[r2SCAN meta-GGA] monoclinic HfO2 (P21/c), indium–titanium complex (In(Hf)–Ti(Hf)), net charge -1 e (remark: such values missed their lab check): initial-state O 1s core-level binding energy shift relative to the pristine crystal for an atom 0.7 Å from the defect center = 0.20 eV, initial-state O 1s core-level binding energy shift relative to the pristine crystal for an atom 2.3 Å from the defect center = 0.01 eV, oxygen 1s initial-state core-level shift (CLS) in binding energy with respect to the pristine crystal, for the one atom with the lower value among 2 inequivalent types 2.4 Å from the center of the defect = -0.22 eV, O 1s BE(defective) − BE(pristine), initial state only, single atom, higher-valued of 2 kinds of site at 2.4 Å from the defect centre = 0.07 eV, oxygen 1s initial-state core-level shift (CLS) in binding energy with respect to the pristine crystal, for the one atom with the lower value among 2 inequivalent types 2.9 Å from the center of the defect = -0.39 eV, O 1s BE(defective) − BE(pristine), initial state only, single atom, higher-valued of 2 kinds of site at 2.9 Å from the defect centre = -0.25 eV
[binary-encounter-Bethe (BEB) theory on G0W0 levels//ωB97X-D3(BJ)] gaseous SiMe4, name: tetramethylsilane (remark: not checked against measurements): electron-impact total ionization cross section (TICS) at 12 eV = 0.403 Å², electron-impact total ionization cross section (TICS) at 15 eV = 1.95 Å², electron-impact total ionization cross section (TICS) at 20 eV = 6.04 Å², electron-impact total ionization cross section (TICS) at 30 eV = 11.6 Å², electron-impact total ionization cross section (TICS) at 50 eV = 15.8 Å², electron-impact total ionization cross section (TICS) at 70 eV = 16.5 Å²
[PW6B95-D3(BJ)//ωB97X-D3(BJ)] the reactant complex of the gas-phase ligand exchange PtH(CH3)(CO)2 + BH3 → PtH2(CO)2 + BH2CH3, singlet (remark: not checked against measurements): ΔH(298 K) relative to separated reactants = -79.6 kJ mol⁻¹
[r²SCAN + a Boltzmann size-effect model] InNi2Lu2 (Cmmm), (110) surface on top, current in-plane and orthogonal to [001], single-crystal, purely diffuse surfaces, a the shorter of the a and b axes (remark: not checked against measurements; its bulk resistivity comes from a calculation that missed its lab check): thin-film resistivity at 295 K and 5 nm thickness = 60.0 micro-ohm cm, thin-film resistivity at 295 K and 10 nm thickness = 46.5 micro-ohm cm, thin-film resistivity at 295 K and 20 nm thickness = 39.4 micro-ohm cm
[ωB97M-V/SMD//B3LYP-D4 with 12 explicit outer waters] reaction [CuI(H2O)4]⁺ + I⁻ ⇌ [CuI2(H2O)3] + H2O in aqueous solution (remark: this method missed its lab check; the method's mean absolute error on like measurements is 2.5 log units): log10 of the stability constant at 25 °C = -1.6, standard reaction free energy ΔG° at 25 °C = 9.3 kJ mol⁻¹
[HISS + one-dimensional multiphonon theory with HSE06 coupling] InP, indium self-interstitial, total magnetization (μB): 1 for q = +2, 0 for q = +1 (remark: other routes probably dominate; such values missed their lab check badly, and real capture can be far faster): electron capture cross section by direct multiphonon emission at 300 K for the defect in charge state +2 = 3.2e-18 cm²
[HSE06 hybrid DFT] zinc-blende ZnS (F-43m), cobalt interstitial defect, at the global minimum of its migration energy profile (remark: not checked against measurements): isotropic elastic dipole in charge state +1 with the Fermi level at the VBM (positive for lattice expansion) = 3.9 eV
[r2SCAN meta-GGA] amorphous Ga2O3, Ga atom (bonded to 5 O; to 4 O without the defect; 3.97 Å from the defect) at an O vacancy with one H 2.5 Å away (charge -1; as H on metal; the missing O was bonded to 3 Ga; the metals nearest to the vacant site are Ga at 1.1 Å, Ga at 1.6 Å, Ga at 2.5 Å, Ga at 3.1 Å and Ga at 3.4 Å) (remark: such values missed their lab check; a learned potential made the glass; metals trap two of the electrons): ⁷¹Ga NMR quadrupolar coupling parameter C_Q = 17.6 MHz, asymmetry parameter η of the electric field gradient tensor = 0.70
[PBEsol ΔSCF on r²SCAN+rVV10 geometries] hydroxylated (-111) surface of monoclinic ZrO2 with 4.5 bridging OH groups per nm², C atom (bonded to 2 H and 2 C; one of 2 alike) of intact adsorbed butanal, adsorption density 0.75 nm⁻² (remark: its lab check passed, but had no case like this; a bond of the surface opens): BE(C 1s) relative to E_vac of the surface prior to adsorption (single-line experimental calibration) = 289.71 eV
[ωB97X-D3(BJ)] gaseous Ru(Me-amd)(OOH)(CO)2, Me-amd: N,N'-dimethylacetamidinate: molecular dipole moment = 5.64 D
[r2SCAN meta-GGA] beta-Si3N4, magnesium–silicon complex (Mg(Si)–Si(N)), N sublattice position coordinated by 3 Si atoms, mean separation 1.73 Å, total spin magnetization 1 μB (charge state +2), 0 μB (charge state +1), metastable state of the +2 defect (remark: such energies were too low in their lab check): Eem^vert (e⁻ capture, initial q = +2) = 2.87 eV, optical ionization energy (vertical) for hole detrapping from charge +2 = 2.12 eV
[harmonic transition-state theory on optB88-vdW//rev-vdW-DF2] the reaction SiH2I2* → SiHI2* + H* on Ni-terminated δ-Ni2Si(100) (axes b < a < c) precovered with 5.7 I per nm², 1.05 nm² cell (remark: the same calculation in rev-vdW-DF2 missed its lab check on clean surfaces' barriers; an adsorbed state may be short-lived): log10(k1/s⁻¹), forward step, T = 200 °C = 10.6, log10(k1/s⁻¹), forward step, T = 300 °C = 11.0, log10(k1/s⁻¹), forward step, T = 400 °C = 11.4
[transition-state theory on RPBE with PBEsol's prefactor] one adsorbed palladium atom at a step with a triangular microfacet (B type) on the (111) surface of rhodium (remark: the same calculation in r2SCAN+rVV10 missed its lab check on barriers): step-down hop rate per path at 25 °C = 9900 s⁻¹, step-down hop rate per path at 100 °C = 430000 s⁻¹, step-down hop rate per path at 250 °C = 3.2e+07 s⁻¹, step-down hop rate per path at 400 °C = 3.6e+08 s⁻¹
[ωB97X-D3(BJ)] transition state for the protolysis reaction HfCl4 + (CH3)3CNH2 → Hf((CH3)3CNH)Cl3 + HCl in the gas phase, reaction path with spin multiplicity 1: incipient H–Cl bond distance = 1.31 Å, Mayer bond order (MBO) of the H–Cl bond being formed = 0.88
[r²SCAN+rVV10] α-cristobalite SiO2(101) surface with 4.9 single silanol groups per nm², band of the O-H stretch of weakly hydrogen-bonded OH bonded to Ga and Si (one mode per cell) at the reacting site after the step O-SiMe3* + GaMe3 → O-GaMe2* + SiMe4 (earlier: SiMe3(NMe2) binds at O-H and loses NMe2 as HNMe2), A_cell = 1.6 nm² (remark: the product may have lower forms): mean bond length ⟨r⟩ of the stretching bonds = 0.974 Å, Cartesian force constant of the bonded pair projected onto the bond axis = 44.6 eV/Å², H···O hydrogen-bond length = 2.23 Å
[HISS] V_Mo near the a-HfO2/1L-MoS2 interface, 3.1 Å from interface 2 on the monolayer MoS2 side, 6-fold S-coordinated site (remark: one site in one model; the carrier is trapped on other atoms nearby; not converged with the cell's size; the same calculation in HSE06 missed its lab check): effective correlation energy U_eff at charge state 0 = -0.39 eV, effective correlation energy U_eff at charge state -1 = 0.60 eV, effective correlation energy U_eff at charge state -2 = 0.63 eV